DFT results

Na2Ga2S3Se [No. 160] was studied in rVV10, where its energy of formation equals -0.3 eV/atom.
Within MACE-MPA-0 (machine-learned potential), Ti2Se3 [No. 167] (under biaxial strain of +0.5% in the (0001) plane) is found to have a lowest optical phonon at the zone centre (negative if imaginary) of 58.96 cm⁻¹.
Hf2TaIr [P4/mmm] (on the lattice of Hf2TaNi) was studied in r2SCAN, where its mean distance to the nearest neighbour equals 2.838 Å and its mean distance from the Ir site to its 8 nearest neighbours equals 2.794 Å.
BeZn2STe2 [No. 186] was studied in r2SCAN, where its lattice constant a equals 4.045 Å, its lattice constant c equals 19.93 Å, its density equals 5.020 g/cm³ and its mean distance to the nearest neighbour equals 2.377 Å.
Within PBEsol, GaAl3As3Sb [P3m1] (+1.2% biaxial strain in the (0001) plane) is found to have a lowest optical phonon at the zone centre (negative if imaginary) of 42.82 cm⁻¹.
Within PBEsol, CuAgHgGeSe3Te [No. 1] is found to have an energy of formation of -0.2 eV/atom.
bcc sulfur hexafluoride was studied in PBEsol+D3(BJ), where its lowest optical phonon at the zone centre (negative if imaginary) equals -110.5 cm⁻¹.
Within PBEsol, BaRuAs [No. 129] (under biaxial strain of +1% in the (001) plane) is found to have a density of states within about 0.2 eV of the Fermi level of 0.725 states/eV per atom, an energy relative to the unstrained cell of 2.098 meV/atom and a mean in-plane stress, positive in tension of 1.218 GPa.
HfTi2Cu2NiAl3 [Amm2] was studied in HSE06, where its calculated band gap equals 0.0 eV.
Within BEEF-vdW, ZnPd2In [No. 225] (remark: without LO-TO splitting) is found to have a top optical phonon of 158 cm-1.
RuPtP [No. 216] was studied in LDA, where its bulk modulus equals 275 GPa.
CaB2Se4 [No. 66] was studied in N12, where its mean electron mass equals 0.52 m_e.